Calculated properties

1. P63/mmc Tl(10-10) on I4/mmm SnF4(001): r2SCAN+rVV10 (remark: this method failed a lab check: work of separation) work of separation 0.54 J/m²
2. NiGe(101) on top of V2AlC(0001): r2SCAN+rVV10 work of separation 4.48 J/m², shortest distance across 2.42 Å, contact potential 0.08 eV
3. Sc2S3(001) on top of ScNiBi(110): r2SCAN+rVV10 work of separation 1.00 J/m², shortest distance across 2.26 Å, interface dipole 0.27 eV
4. Ni(001) in contact with Ta2O5(110): r2SCAN+rVV10 (remark: this method failed a lab check: a work of adhesion's change between two substrates) work of separation 1.52 J/m², work of adhesion (at most twice the metal's surface energy) 1.52 J/m², contact angle 118 degrees